DFT results

| crystal | case | method | shortest distance from the molecule's O to the surface's Co [Å] | shortest distance from the molecule's H to the surface's O [Å] | shortest distance from the molecule's H to the surface's P [Å] | net Bader charge of the adsorbed molecule [e] |
|---|---|---|---|---|---|---|
| bare Co(0001) | H2O adsorbed on a full inhibitor layer of butylphosphonic acid (bound by BuPO3H2 → PC4H10O3* + ½ H2; 5.4 per nm²), 1.47 nm² cell | r2SCAN+rVV10 | 2.03 | 1.74 | 2.51 | 0.04 |